Simulation summary

r2SCAN shifted to the HSE06 gap gives monoclinic Sc(O$_2$)(PO$_4$) (space group P2$_1$/c) a refractive index at long wavelengths of 1.52, an electronic permittivity of 2.31, a refractive index at 589 nm of 1.54, a birefringence at long wavelengths of 0.060, a birefringence at 589 nm of 0.062 and a Abbe number of 41.
In experiments on FeBO3 (calcite type, R-3c), the refractive index is 2.1 (single crystal, at 525 nm). r2SCAN+U shifted to the HSE06 gap predicts that hexagonal ferric borate (space group P6$_3$/mmc) has a refractive index at long wavelengths of 1.89, an electronic permittivity of 3.58, a refractive index at 589 nm of 1.99, a birefringence at long wavelengths of 0.025, a birefringence at 589 nm of 0.046 and a Abbe number of 10.
r2SCAN+rVV10 shifted to the HSE06 gap predicts that tetradymite-type Bi2Te2Se (space group R-3m) has a refractive index at long wavelengths of 4.53, an electronic permittivity of 20.5, a refractive index at 589 nm of 6.62, a birefringence at long wavelengths of 0.282, a birefringence at 589 nm of 1.127 and an onset of direct absorption at 1 per μm of 1.12 eV.
r2SCAN shifted to the HSE06 gap+SOC gives cubic ordered Mg$_2$Sn$_{0.75}$Si$_{0.25}$ (space group Pm$\bar{3}$m) a refractive index at long wavelengths of 3.89, an electronic permittivity of 15.1, a refractive index at 589 nm of 5.66, an onset of direct absorption at 1 per μm of 1.69 eV, a calculated onset above band gap of 1.48 eV and an onset of direct absorption at 10 per μm of 2.17 eV.
r2SCAN shifted to the HSE06 gap gives Tl2Ag2PdO6 (space group C2/m) a refractive index at long wavelengths of 2.49, an electronic permittivity of 6.19, a refractive index at 589 nm of 2.76, a birefringence at long wavelengths of 0.222, a birefringence at 589 nm of 0.324 and an onset of direct absorption at 1 per μm of 2.33 eV.
r2SCAN shifted to the HSE06 gap predicts that orthorhombic cadmium orthoborate (space group Pnnm) has a refractive index at long wavelengths of 1.82, an electronic permittivity of 3.32, a refractive index at 589 nm of 1.85, a birefringence at long wavelengths of 0.025, a birefringence at 589 nm of 0.027 and a Abbe number of 43.
r2SCAN shifted to the HSE06 gap+SOC gives rhombohedral Pb$_2$HgI$_4$ (space group R$\bar{3}$m) a refractive index at long wavelengths of 2.62, an electronic permittivity of 6.86, a refractive index at 589 nm of 3.04, a birefringence at long wavelengths of 0.011, a birefringence at 589 nm of 0.022 and an onset of direct absorption at 1 per μm of 1.77 eV.
r2SCAN shifted to the HSE06 gap predicts that rhombohedral iridium sesquiselenide (space group R$\bar{3}$c) has a refractive index at long wavelengths of 4.08, an electronic permittivity of 16.7, a refractive index at 589 nm of 5.36, a birefringence at long wavelengths of 0.015, a birefringence at 589 nm of 0.175 and an onset of direct absorption at 1 per μm of 1.52 eV.
r2SCAN shifted to the HSE06 gap predicts that cubic Rb$_2$InNpO$_6$ (space group Fm$\bar{3}$m) has a refractive index at long wavelengths of 2.12, an electronic permittivity of 4.48, a refractive index at 589 nm of 2.21, a Abbe number of 15, an onset of direct absorption at 1 per μm of 3.68 eV and a calculated onset above band gap of 0.89 eV.
r2SCAN shifted to the HSE06 gap predicts that K3LiZn2F8 (space group P-3m1) has a refractive index at long wavelengths of 1.41, an electronic permittivity of 2.00, a refractive index at 589 nm of 1.42, a birefringence at long wavelengths of 0.020, a birefringence at 589 nm of 0.021 and a Abbe number of 93.
r2SCAN+rVV10 shifted to the HSE06 gap predicts that tetragonal thallium dilead pentabromide (space group I4/mcm) has a refractive index at long wavelengths of 2.36, an electronic permittivity of 5.58, a refractive index at 589 nm of 2.50, a birefringence at long wavelengths of 0.061, a birefringence at 589 nm of 0.075 and a Abbe number of 14.
r2SCAN+U+rVV10 shifted to the HSE06 gap gives orthorhombic C$_4$H$_8$O$_8$V (space group Aea2) a refractive index at long wavelengths of 1.61, an electronic permittivity of 2.61, a refractive index at 589 nm of 1.63, a birefringence at long wavelengths of 0.223, a birefringence at 589 nm of 0.236 and a Abbe number of 49.